Computed values

Compound, Space group, Functional, Shortest wavelength at which a waveguide's dispersion is anomalous [nm]
Ca3Ti2O7, "Cmcm, orthorhombic", "MPB, on r2SCAN with the gap of HSE06", 685